Simulation summary

## Hf2 S1 Se5 Ta1, $\mathrm{Nb_{Ta}}$ center in a sheet, substituted fraction x = 1/5
DFT (PBEsol) results
remark: doubtful: the cells may differ in a second way, such as a distortion that only some of them made, so their differences needn't come from the stated change
density of electronic states g(E) within roughly 0.4 eV on either side of the Fermi level: 0.294 states/eV per atom